At the DFT (r2SCAN) level, NiCu5Au4 in P4/mmm shows an imaginary dielectric function ε2 (interband only) at 0.5 eV of 93, an imaginary dielectric function ε2 (interband only) at 0.75 eV of 47, an imaginary dielectric function ε2 (interband only) at 1 eV of 23, an imaginary dielectric function ε2 (interband only) at 1.25 eV of 18, an imaginary dielectric function ε2 (interband only) at 1.5 eV of 13 and an imaginary dielectric function ε2 (interband only) at 2 eV of 11.
At the DFT (r2SCAN) level, Cu2AgZn8 in C2/m shows an imaginary dielectric function ε2 (interband only) at 3 eV of 9.3 and an imaginary dielectric function ε2 (interband only) at 5 eV of 4.2.
According to DFT (r2SCAN), Nb2PtAu in I4/mmm has an imaginary dielectric function ε2 (interband only) at 0.5 eV of 59, an imaginary dielectric function ε2 (interband only) at 0.75 eV of 42, an imaginary dielectric function ε2 (interband only) at 1 eV of 40, an imaginary dielectric function ε2 (interband only) at 1.25 eV of 38, an imaginary dielectric function ε2 (interband only) at 1.5 eV of 33 and an imaginary dielectric function ε2 (interband only) at 2 eV of 21.
According to DFT (r2SCAN), Mg6Pd2Ag in P-3m1 has an imaginary dielectric function ε2 (interband only) at 0.5 eV of 58, an imaginary dielectric function ε2 (interband only) at 0.75 eV of 18, an imaginary dielectric function ε2 (interband only) at 1 eV of 10, an imaginary dielectric function ε2 (interband only) at 1.25 eV of 6.4, an imaginary dielectric function ε2 (interband only) at 1.5 eV of 6.0 and an imaginary dielectric function ε2 (interband only) at 2 eV of 13.
According to DFT (r2SCAN), Sc3Pd5 in Cmmm has an imaginary dielectric function ε2 (interband only) at 3 eV of 11 and an imaginary dielectric function ε2 (interband only) at 5 eV of 12.
According to DFT (r2SCAN), La7Pt5 in C2/m has an imaginary dielectric function ε2 (interband only) at 0.5 eV of 83, an imaginary dielectric function ε2 (interband only) at 0.75 eV of 51, an imaginary dielectric function ε2 (interband only) at 1 eV of 38, an imaginary dielectric function ε2 (interband only) at 1.25 eV of 29, an imaginary dielectric function ε2 (interband only) at 1.5 eV of 21 and an imaginary dielectric function ε2 (interband only) at 2 eV of 12.
At the DFT (r2SCAN) level, ScZrRhPd in F-43m shows an imaginary dielectric function ε2 (interband only) at 0.5 eV of 89, an imaginary dielectric function ε2 (interband only) at 0.75 eV of 32, an imaginary dielectric function ε2 (interband only) at 1 eV of 19, an imaginary dielectric function ε2 (interband only) at 1.25 eV of 17, an imaginary dielectric function ε2 (interband only) at 1.5 eV of 14 and an imaginary dielectric function ε2 (interband only) at 2 eV of 7.5.
At the DFT (r2SCAN) level, ScTaFe2 in P4/mmm shows an imaginary dielectric function ε2 (interband only) at 0.5 eV of 53, an imaginary dielectric function ε2 (interband only) at 0.75 eV of 39, an imaginary dielectric function ε2 (interband only) at 1 eV of 27, an imaginary dielectric function ε2 (interband only) at 1.25 eV of 24, an imaginary dielectric function ε2 (interband only) at 1.5 eV of 25 and an imaginary dielectric function ε2 (interband only) at 2 eV of 24.
According to DFT (r2SCAN), Sc8CoGa3 in P63mc has an imaginary dielectric function ε2 (interband only) at 0.5 eV of 51, an imaginary dielectric function ε2 (interband only) at 0.75 eV of 33, an imaginary dielectric function ε2 (interband only) at 1 eV of 33, an imaginary dielectric function ε2 (interband only) at 1.25 eV of 35, an imaginary dielectric function ε2 (interband only) at 1.5 eV of 31 and an imaginary dielectric function ε2 (interband only) at 2 eV of 21.
According to DFT (r2SCAN), CaNi2Cu3 in P6/mmm has an imaginary dielectric function ε2 (interband only) at 0.5 eV of 71, an imaginary dielectric function ε2 (interband only) at 0.75 eV of 47, an imaginary dielectric function ε2 (interband only) at 1 eV of 35, an imaginary dielectric function ε2 (interband only) at 1.25 eV of 23, an imaginary dielectric function ε2 (interband only) at 1.5 eV of 17 and an imaginary dielectric function ε2 (interband only) at 2 eV of 14.
According to DFT (r2SCAN), Y3Pt2AuZn3 in P-62m has an imaginary dielectric function ε2 (interband only) at 3 eV of 11 and an imaginary dielectric function ε2 (interband only) at 5 eV of 6.9.
At the DFT (r2SCAN) level, HfCoPtZn in F-43m shows an imaginary dielectric function ε2 (interband only) at 0.5 eV of 53, an imaginary dielectric function ε2 (interband only) at 0.75 eV of 22, an imaginary dielectric function ε2 (interband only) at 1 eV of 21, an imaginary dielectric function ε2 (interband only) at 1.25 eV of 19, an imaginary dielectric function ε2 (interband only) at 1.5 eV of 21 and an imaginary dielectric function ε2 (interband only) at 2 eV of 18.
At the DFT (r2SCAN) level, BaMg4Pd in Pmma shows an imaginary dielectric function ε2 (interband only) at 0.5 eV of 83, an imaginary dielectric function ε2 (interband only) at 0.75 eV of 59, an imaginary dielectric function ε2 (interband only) at 1 eV of 36, an imaginary dielectric function ε2 (interband only) at 1.25 eV of 21, an imaginary dielectric function ε2 (interband only) at 1.5 eV of 14 and an imaginary dielectric function ε2 (interband only) at 2 eV of 12.
At the DFT (r2SCAN) level, RuRh4In5 in P4/mmm shows an imaginary dielectric function ε2 (interband only) at 0.5 eV of 37, an imaginary dielectric function ε2 (interband only) at 0.75 eV of 27, an imaginary dielectric function ε2 (interband only) at 1 eV of 26, an imaginary dielectric function ε2 (interband only) at 1.25 eV of 22, an imaginary dielectric function ε2 (interband only) at 1.5 eV of 19 and an imaginary dielectric function ε2 (interband only) at 2 eV of 16.
At the DFT (r2SCAN) level, SrPd2GeSi in I4mm shows an imaginary dielectric function ε2 (interband only) at 3 eV of 8.3 and an imaginary dielectric function ε2 (interband only) at 5 eV of 5.6.
According to DFT (r2SCAN), Ca2MgIn6 in P6/mmm has an imaginary dielectric function ε2 (interband only) at 0.5 eV of 106, an imaginary dielectric function ε2 (interband only) at 0.75 eV of 74, an imaginary dielectric function ε2 (interband only) at 1 eV of 41, an imaginary dielectric function ε2 (interband only) at 1.25 eV of 31, an imaginary dielectric function ε2 (interband only) at 1.5 eV of 26 and an imaginary dielectric function ε2 (interband only) at 2 eV of 21.
At the r²SCAN+rVV10 level, Sr6Au2Ga in Fmmm shows an imaginary dielectric function ε2 (interband only) at 0.5 eV of 82, an imaginary dielectric function ε2 (interband only) at 0.75 eV of 31, an imaginary dielectric function ε2 (interband only) at 1 eV of 19, an imaginary dielectric function ε2 (interband only) at 1.25 eV of 17, an imaginary dielectric function ε2 (interband only) at 1.5 eV of 15 and an imaginary dielectric function ε2 (interband only) at 2 eV of 10.
At the DFT (r2SCAN) level, Ru2InSn in Fm-3m shows an imaginary dielectric function ε2 (interband only) at 3 eV of 13 and an imaginary dielectric function ε2 (interband only) at 5 eV of 6.8.
At the DFT (r2SCAN) level, SrRh2Ga3 in P6/mmm shows an imaginary dielectric function ε2 (interband only) at 3 eV of 7.7 and an imaginary dielectric function ε2 (interband only) at 5 eV of 7.0.
According to DFT (r2SCAN), NaLi2In6 in Immm has an imaginary dielectric function ε2 (interband only) at 0.5 eV of 48, an imaginary dielectric function ε2 (interband only) at 0.75 eV of 23, an imaginary dielectric function ε2 (interband only) at 1 eV of 16, an imaginary dielectric function ε2 (interband only) at 1.25 eV of 18, an imaginary dielectric function ε2 (interband only) at 1.5 eV of 24 and an imaginary dielectric function ε2 (interband only) at 2 eV of 34.
According to DFT (r2SCAN), Sr2AgAl3Ge4 in P-4m2 has an imaginary dielectric function ε2 (interband only) at 0.5 eV of 42, an imaginary dielectric function ε2 (interband only) at 0.75 eV of 22, an imaginary dielectric function ε2 (interband only) at 1 eV of 15, an imaginary dielectric function ε2 (interband only) at 1.25 eV of 8.2, an imaginary dielectric function ε2 (interband only) at 1.5 eV of 9.7 and an imaginary dielectric function ε2 (interband only) at 2 eV of 20.
According to DFT (r2SCAN), YTa3C4 in Cmmm has an imaginary dielectric function ε2 (interband only) at 0.5 eV of 61, an imaginary dielectric function ε2 (interband only) at 0.75 eV of 24, an imaginary dielectric function ε2 (interband only) at 1 eV of 13, an imaginary dielectric function ε2 (interband only) at 1.25 eV of 9.1, an imaginary dielectric function ε2 (interband only) at 1.5 eV of 7.3 and an imaginary dielectric function ε2 (interband only) at 2 eV of 6.7.
At the DFT (r2SCAN) level, PdPt4Ag4 in I4/mmm shows an imaginary dielectric function ε2 (interband only) at 3 eV of 11 and an imaginary dielectric function ε2 (interband only) at 5 eV of 4.8.
According to DFT (r2SCAN), Sr2Au4Zn3Ge in P-4m2 has an imaginary dielectric function ε2 (interband only) at 0.5 eV of 89, an imaginary dielectric function ε2 (interband only) at 0.75 eV of 64, an imaginary dielectric function ε2 (interband only) at 1 eV of 44, an imaginary dielectric function ε2 (interband only) at 1.25 eV of 37, an imaginary dielectric function ε2 (interband only) at 1.5 eV of 35 and an imaginary dielectric function ε2 (interband only) at 2 eV of 18.